Crystal, Space group, Functional, Remark, Result, experiment
tetragonal magnesium mercury cadmium telluride Mg2HgCdTe4, "I-4, tetragonal", r2SCAN+rVV10, -, bulk modulus K 40 GPa, -
monoclinic lithium yttrium iron sulfide Li2Y2FeS5, "P21/m, monoclinic", DFT (r2SCAN), -, ΔH_f -1.79 eV atom⁻¹, -
orthorhombic niobium nickel silicide Nb3NiSi2, "Pmm2, orthorhombic", DFT (r2SCAN), -, volumetric mass density 7.24 g/cm^3; formation energy with respect to competing phases 99 meV/atom; atomization energy per atom 6.16 eV atom⁻¹; DOS(E_F) 0.38 per eV per atom, -
Ti4Co3Pd9, P-3m1, DFT (r2SCAN), -, bulk modulus K 189 GPa, -
monoclinic MoOCl2, "C2/m, monoclinic", r2SCAN+rVV10, -, ΔH_f -1.57 eV atom⁻¹, formation enthalpy = -126 kcal/mol (298 K)
tetragonal intermetallic La5Al12, "I-4m2, tetragonal", DFT (r2SCAN), -, bulk modulus K 68 GPa, -
trigonal BeGe2P2, "P-3m1, trigonal", r2SCAN+rVV10, -, ΔH_f -0.10 eV atom⁻¹, -
tetragonal vanadium technetium oxide VTcO4, "I41md, tetragonal", r2SCAN+U, the magnetic order is undecided, largest local moment 1.59 Bohr magnetons; spontaneous magnetization 0.74 T; magnitude of the spin polarization at the Fermi level 100 %; energy of the lowest non-ferromagnetic order relative to the ferromagnetic state 0.0 meV per magnetic atom, -
ScSi3, Pmma, DFT (r2SCAN), -, ΔH_f -0.39 eV atom⁻¹, -
LaCu3Sb2, P4/nmm, r2SCAN+rVV10, -, atomic volume 20.8 A^3/atom, -
trigonal zinc indium tin oxide ZnIn2SnO6, "P-3m1, trigonal", r2SCAN+rVV10, -, volumetric mass density 7.12 g/cm^3; formation energy with respect to competing phases 207 meV/atom; atomization energy per atom 4.42 eV atom⁻¹, -
FeInO3, C2/m, DFT (r2SCAN), -, shear modulus G 52 GPa; modulus of elasticity in tension 140 GPa, -